Computed values

perovskite BaZrO₃ with 2 Ba replaced by Ca in a supercell of 8 formula units, stress-free Pmm2 phase, one quasi-random configuration, a ≤ b ≤ c in the pseudocubic frame by PBEsol on r2SCAN+rVV10 geometries (remark: not checked against measurements) => average Born effective charge of Ca along the a axis 2.61 e, bb component of the Born effective charge tensor averaged over Ca sites 2.59 e, mean Z*cc(Ca) 2.51 e, average Born effective charge of Ba along the a axis 2.67 e, bb component of the Born effective charge tensor averaged over Ba sites 2.70 e, mean Z*cc(Ba) 2.78 e
perovskite compound CaZrO₃, P21/m film in (001) orientation, strained +1% along both in-plane directions, a ≤ b in the pseudocubic basis by PBEsol on r2SCAN+rVV10 geometries (remark: not checked against measurements) => average Born effective charge of Ca along the a axis 2.45 e, bb component of the Born effective charge tensor averaged over Ca sites 2.35 e, mean Z*cc(Ca) 2.44 e, average Born effective charge of Zr along the a axis 5.82 e, bb component of the Born effective charge tensor averaged over Zr sites 5.73 e, mean Z*cc(Zr) 5.89 e